LAK on r²SCAN geometries predicts that an O atom (bonded to 2 In and 2 Zn; 2.85 Å from the defect) at an O vacancy with one H 2.6 Å away (charge -1; as H on metal; the missing O was bonded to 3 In and 1 Zn; the metals nearest to the vacant site are Ga at 1.7 Å, In at 1.7 Å, In at 2.5 Å, In at 2.9 Å and Zn at 3.2 Å) in non-crystalline In–Ga–Zn oxide with [In]:[Ga]:[Zn] = 4:1:1 (remark: such values missed their lab check; a learned potential made the glass; metals trap two of the electrons, and in HSE06 such forms are almost never as stable as charge +1) has a ¹⁷O NMR quadrupolar coupling parameter C_Q of 1.79 MHz.

r2SCAN meta-GGA predicts that an O atom (bonded to 4 Ga; 3.01 Å from the defect) at interstitial H (charge +1; as a hydroxyl; nearest metals Ga at 2.4 Å, Ga at 2.5 Å, Ga at 2.9 Å, In at 3.0 Å and Ga at 3.1 Å) in a-InGaO (In:Ga = 1:5) (remark: such values missed their lab check; a learned potential made the glass; includes a lasting rearrangement of the glass; the sign means little, as η is near 1) has a ¹⁷O NMR quadrupolar coupling parameter C_Q of -2.87 MHz and an EFG asymmetry parameter η of 0.94.